formula & space group & case & method & remark & E_surf [J m⁻²] \\
\hline
ilmenite KSbO3(11-20) surface & - & thickness t = 8.2 Å & MACE-MPA-0 (machine-learned potential) & - & 0.59 \\
ordered Al0.5Ga0.5N(100) surface & P-4m2, #115 & thickness t = 4.7 Å & PBE & doubtful: it includes the strain energy of another functional's geometry & 2.08 \\